According to DFT (r2SCAN), Mn(Ta) (site 3 of 3) in tetragonal ordered TaW0.8Mo0.2 [P4/mmm] (1 in 20) has a substitutional energy of 1.2 eV.
According to PET-OMat-S (machine-learned potential), Ni(Cr) in cubic Cr2Rh [Fd-3m] (1 in 16) has a substitutional energy of 0.2 eV.
According to HSE06+D3(BJ), As(Sb) (3-fold site) in trigonal InSb2Se3 [P-3m1] (1 in 12) has a substitutional energy of -0.1 eV.
According to DFT (PBEsol), Al(Zn) in trigonal Cu2Mg3P4Zn2 [P-3m1] (1 in 8) has a substitutional energy of 0.2 eV.